Simulation summary

ReCoNi12Zn2 (P4/mmm)
functional: r²SCAN
density: 10.21 g/cm³
energy above competing phases: 20 meV/atom
cohesive energy: 4.50 eV/atom
states at Fermi level: 0.59 per eV per atom

(10-10)-oriented LaCuZn4 surface (P-6m2)
functional: r²SCAN
adsorption energy of N by r2SCAN: -1.44 eV